## diffusion of the pair of substitutional Ru and a vacancy on Al sites along the Σ3 (112)[1-10] symmetric tilt grain boundary in L12 Al3Sc
RPBE results
remark: not checked against measurements
E_segr vs the same defect in bulk Al3Sc (<0 = bound): -0.33 eV